DFT results

NiPtGe [Pnma], (100) surface, no spin / r²SCAN / work function: 4.94 eV